First-principles data

Compound  Symmetry  System  Functional  Remark  Result  experimental value
Ti2ZrMoC4  R3m  neutral C vacancy (next to 3 Mo and 3 Ti), calculated in a cell of 32 atoms  r2SCAN meta-GGA  doubtful: the average over energy may be far from the value at the Fermi level itself, and can even change the other way  DOS near E_F (about ±0.4 eV) 0.272 states/eV per atom  -
Sc4Pd2Al(0001) surface  R-3m  t_film = 7.3 Å  DFT-LDA  -  DOS near E_F (about ±0.2 eV) 0.859 states/eV per atom  -
ScAuZnAl  F-43m  -  r²SCAN+D3(BJ)-ATM+SOC  -  enthalpy of formation -0.6 eV per atom  -
Ag2In2SO3  Pm  neutral Ag vacancy (next to 2 O), 32-site supercell, all Δμ = 0 relative to the elemental phases  PBEsol+D3  doubtful: it includes the strain energy of another functional's geometry  E_form 0.8 eV  -
Ca4LaSe5(110) surface  I4/mmm  t_film = 8.9 Å  r2SCAN meta-GGA  -  vacuum work function 2.3 eV  -
Zr4N5  -  slab cut parallel to the (100) plane, thickness of about 11 Å, with substitution of the outermost N by P  HSE06 hybrid DFT  -  vacuum work function 4.2 eV  -
AgCu4F8  C2/m  neutral F vacancy (site 1 of 3), calculated in a cell of 26 atoms  DFT-LDA  doubtful: the average over energy may be far from the value at the Fermi level itself, and can even change the other way  DOS near E_F (about ±0.4 eV) 0.520 states/eV per atom; spin polarization near the Fermi level -67.62 %  -
Ba2Pt6GaAs(11-20) surface  R-3m  t_film = 13.4 Å  HSE06 hybrid DFT  -  vacuum work function 4.2 eV  -
Zn3Mo2O9  P21/m  Bi substituting for Zn (site 2 of 3), 1 in 6  DFT (PBEsol)  -  ΔE_sub 2.3 eV  -
IrNi5Zn4(110) surface  P4/mmm  t_film = 3.7 Å  HSE06 hybrid DFT  -  DOS near E_F (about ±0.2 eV) 0.389 states/eV per atom  -
YSO  Cmce  neutral O vacancy, 36-site supercell, all Δμ = 0 relative to the elemental phases  SevenNet-l3i5 (machine-learned potential)  -  E_form 5.1 eV  -
CoGa4Al  I4/mcm  neutral Al on the Ga site, 24-site supercell, all Δμ = 0 relative to the elemental phases  DFT-LDA  doubtful: it includes the strain energy of another functional's geometry  E_form -0.1 eV  -
BaSr2Ag6(10-10) surface  P6/mmm  t_film = 14.2 Å  DFT-LDA  doubtful  DOS near E_F (about ±0.2 eV) 0.339 states/eV per atom  -
Sc8BiSbTe6  Fmm2  -  HSE06 hybrid DFT  -  enthalpy of formation -1.3 eV per atom  -
Mg2RhGa  P6_3/mmc  neutral Rh on the Mg site, calculated in a cell of 32 atoms  HSE06 hybrid DFT  -  DOS near E_F (about ±0.4 eV) 0.375 states/eV per atom  -
AuCu3-type uranium trialuminide(111) surface  -  t_film = 12.2 Å  DFT (PBEsol)  not the ground state; doubtful  surface energy per unit area 1.6 J/m^2  -
galena (PbS)  Fm-3m  -  B3PW91  -  calculated maximum gap around the Fermi energy 1.248 eV; calculated ε(lowest unoccupied) − ε(highest occupied) 1.248 eV  band gap 0.4 eV (bulk)
Sc4RuAg3  P4/mmm  -  PET-MAD-S 1.6 (machine-learned potential)  -  incompressibility 89 GPa  -
chalcopyrite ZnSnP2  I-42d  S substituting for P, 1 in 16  r²SCAN+rVV10  doubtful: it includes the strain energy of another functional's geometry  ΔE_sub 0.2 eV  -
Mo3Co  Pm-3n  Ni incorporated on the Co sublattice, 1 of 8 replaced  PET-OMat-S (machine-learned potential)  -  ΔE_sub -0.1 eV  -
ordered Ga0.125Al0.875Sb  P3m1  Ti incorporated on the Al sublattice (site 3 of 7), 1 of 21 replaced  HSE06 hybrid DFT  -  calculated ε(lowest unoccupied) − ε(highest occupied) 0.478 eV; net spin magnetisation per cell 1 μ_B; highest spin magnetic moment among all atomic sites 0.939 μ_B  -
Ti3TaC2N2(11-20) surface  R-3m  t_film = 7.6 Å  HSE06 hybrid DFT  doubtful: it includes the strain energy of another functional's geometry  surface energy per unit area 3.3 J/m^2  -
LaPd2Zn2  Fmmm  -  BEEF-vdW  -  cell volume per atom 20 Å3/atom  -
güggenite (MgCu2O3)  -  Ga incorporated on the Mg sublattice, 1 of 8 replaced  r2SCAN meta-GGA  -  unit-cell parameter a 4.036 Å; b-axis length 9.376 Å; unit cell dimension c 3.156 Å; average bond length at the dopant site (6 nearest neighbors) 2.017 Å; volume change per atom -0.055 %  -